Formula	Space group	System	Theory	Remark	Result
trigonal Hg2SSe	P3m1, trigonal	(0001) in-plane biaxial strain of +2%	GGA-PBEsol	-	computed band gap 0.0 eV
orthorhombic ZnGePSb	I212121, orthorhombic	-	GGA-PBEsol	-	E_f 0.0 eV atom⁻¹
tetragonal MnCe2N2Cl2	I4/mmm, tetragonal	+1% strain applied along the [001] axis	MACE-MPA-0 (machine-learned potential)	-	elastic strain energy 0.193 meV/atom; σ (uniaxial, tension positive) 0.285 GPa
orthorhombic Mn-Fe-Ni compound Mn2FeNi3	Pmmm, orthorhombic	+6.75% shear, axes [010] and [100]	GGA-PBEsol	-	computed band gap 0.0 eV
trigonal magnesium cadmium mercury sulfide (Mg2Cd2HgS5)	P3m1, trigonal	-	GGA-PBE	-	hole conductivity effective mass (directional harmonic mean) 0.380 m_e
hexagonal Ni-Au-Hg compound Ni6AuHg	P-6m2, hexagonal	-	PET-OMat-S (machine-learned potential)	-	frequency of the lowest Γ-point optical mode (negative values denote imaginary frequencies) 64.98 cm⁻¹
tetragonal magnesium tin oxide (MgSnO2)	P4/nmm, tetragonal	-	rev-vdW-DF2	-	volume per atom 17 Å³ per atom
monoclinic indium gallium telluride (InGaTe3)	Cm, monoclinic	-	GGA-PBE	doubtful: it includes the strain energy of another functional's geometry	E_f -0.2 eV atom⁻¹
cubic perovskite CsCdBr3	Pm-3m	-	SevenNet-0 (machine-learned potential)	-	bulk modulus 26 GPa
cubic Hf-Rh compound HfRh3	Pm-3m, cubic	-	LDA	-	E_f -0.8 eV atom⁻¹
Li9Sn4	P63/mmc	+1.6% biaxial strain in the (0001) plane	PET-MAD-S 1.6 (machine-learned potential)	-	volume per atom 20 Å³ per atom
hexagonal AlBN2	P-6m2, hexagonal	pressure: 6 GPa	HSE06@PBE	-	computed band gap 3.4 eV
rhombohedral Co-Al compound CoAl	R-3m, rhombohedral	-	r²SCAN	-	average DOS within approximately ±0.2 eV of the Fermi level 0.771 states/eV per atom; mean Fermi velocity ⟨vF⟩ 3.362 10⁵ m/s; spin polarisation of the electronic states near the Fermi level -55.42 %; largest local spin magnetic moment μ_spin 1.264 μ_B
orthorhombic ZrGe3O8	Pmmm, orthorhombic	-	HSE06@PBE	-	computed minimum direct band gap 2.962 eV
TiSSe	-	sheet	LDA+SOC	-	vacuum work function 5.7 eV
HfZr2TiO8	C222	+4.5% shear strain between [010] and [100]	HSE	-	computed minimum direct band gap 4.633 eV